With r2SCAN+U, we obtain for MnP4O12 (C2/c) an E_form of -2.2 eV/atom.